DFT results

crystal; space group; method; result
tetragonal C1 Sn2 Ti4; I4/mmm; r²SCAN; "titanium 3d occupation number per atom 2.9; occupied Ti 3d band center relative to the Fermi level -1.99 eV; tin 5s occupation number per atom 1.4; occupied Sn 5s band center relative to the Fermi level -7.94 eV; tin 5p occupation number per atom 3.2; occupied Sn 5p band center relative to the Fermi level -2.65 eV"
La3Ni2Si3; Cmcm; r²SCAN; "unscreened Drude plasma energy 2.00 eV; lowest unscreened intraband plasma energy over electric-field directions 1.61 eV; lowest plasmon energy ħω_pl 13.84 eV; solar absorptance at zero transmittance 50 %; daylight transmittance of a 10 nm film 30 %; width of the photon-energy range with hyperbolic dispersion 0.00 eV"
monoclinic B1 Ba1 Bi1 O4; P2₁/m; r2SCAN shifted to the HSE06 gap; "direct absorption onset at α = 1 μm⁻¹ 3.87 eV; calculated E_onset − Eg 0.11 eV; direct absorption onset at α = 10 μm⁻¹ 4.77 eV; α_direct at λ = 589 nm 0.00 per μm; ideal PCE at 0.5 μm absorber thickness (direct transitions only) 0.1 %"
tetragonal Cr1 Hf2 Rh1; P4/mmm; r²SCAN; "N(EF) including spin-orbit coupling 0.49 per eV per atom; cohesive energy including spin-orbit coupling 5.64 eV atom⁻¹"